According to PBEsol, defect chalcopyrite zinc thiogallate has a total energy with respect to the P-42m structure of -6.56 meV atom⁻¹.